Calculated properties

| Formula | Symmetry | Functional | Remark | net spin moment [μ_B/atom] |
|---|---|---|---|---|
| rock-salt SiC | Fm-3m | r2SCAN meta-GGA | - | 0.00 |
| C5H3NI2 | Fmm2 | r²SCAN+D4 | - | 0.00 |
| C2H3O2Cl | #4 | r²SCAN+D4 | - | 0.00 |
| Y2PtTl | P21/m | r2SCAN meta-GGA | - | 0.00 |
| EuTiNb2N4 | #164 | HSE06 hybrid DFT | - | 0.88 |
| Rb2CrCl4 (dirubidium tetrachlorochromate) | #64 | r²SCAN+U | the magnetic order is undecided | 0.57 |
| A-site ordered spinel LiGaCr4O8 | - | r²SCAN+U | - | 0.00 |
| Ra2AgO3 | #12 | r2SCAN meta-GGA | - | 0.00 |
| B8O11Cl2 | #36 | r2SCAN meta-GGA | - | 0.00 |
| Na2AgBi | #63 | r2SCAN meta-GGA | - | 0.00 |
| Mn9Be5Si13 | I4mm | r2SCAN meta-GGA | the magnetic order is undecided | 0.03 |
| CsErCdTe3 | #63 | GGA-PBE | 4f moments left out | 0.00 |
| Na5LiO3 | #38 | GGA-PBE | - | 0.00 |
| NdIrCuGe2 | #129 | GGA-PBE | 4f moments left out | 0.00 |
| Ba2GeSe4 | P21/m | GGA-PBE | - | 0.00 |
| Ba2PbTeO6 | #12 | HSE06 hybrid DFT | - | 0.00 |
| NaLiB3O | I4/mmm | r²SCAN+rVV10 | - | 0.00 |
| TaNbSi | P4/mbm | GGA-PBE | - | 0.00 |
| Na3SbO3 | #147 | GGA-PBE | - | 0.00 |
| AlN | P42/mnm | r2SCAN meta-GGA | - | 0.00 |
| BaZnF4 | I41/a | r²SCAN+rVV10 | - | 0.00 |
| Tl3PS6 | #5 | r2SCAN meta-GGA | - | 0.00 |
| NaVN2 | P41212 | GGA-PBE | - | 0.00 |
| Ba2V3O9 | #4 | r²SCAN+U | - | 0.00 |
| SrAgSeF | P4/nmm | r2SCAN meta-GGA | - | 0.00 |
| PaHf2O6 | #136 | GGA-PBE | - | 0.11 |
| ZrPtSi | #62 | r2SCAN meta-GGA | - | 0.00 |
| KAuSn | #194 | r2SCAN meta-GGA | - | 0.00 |
| SrMnO2 | #12 | r²SCAN+U | - | 0.00 |
| WNiIr2 | #51 | r2SCAN meta-GGA | - | 0.00 |
| CrThSe3 | #62 | r2SCAN meta-GGA | - | 0.80 |
| MoBr2F | #59 | r²SCAN+rVV10 | - | 0.00 |